- LiIr<sub>2</sub>O<sub>6</sub> (P321, trigonal), (10-10) slab: BEEF-vdW, on RPBE's structures BEEF-vdW hydrogen adsorption energy E<sub>ads</sub> -1.32 eV, BEEF-vdW sulfur adsorption energy E<sub>ads</sub> -1.45 eV, difference in adsorption energies ΔE<sub>ads</sub>(H) − ΔE<sub>ads</sub>(S) at the BEEF-vdW level 0.13 eV